Simulation summary

## Bi2O5Ta (P-1)
r2SCAN+rVV10 results
density: 9.37 g/cm3
E_hull (compound itself excluded from the hull): 57 meV/atom
cohesive energy E_c: 5.55 eV/atom
DOS(E_F): 0.03 per eV per atom

## CFeHfV (P4mm)
DFT (r2SCAN) results
remark: the magnetic order is undecided
net spin moment: 0.17 μ_B/atom

## Zn2Sb2S5 (Pnma), no spin
r2SCAN+rVV10 results
ΔH_f: -0.54 eV/atom

## Cu4Nb3O12W (R-3)
DFT (r2SCAN) results
modulus of elasticity in shear: 64 GPa
modulus of elasticity: 177 GPa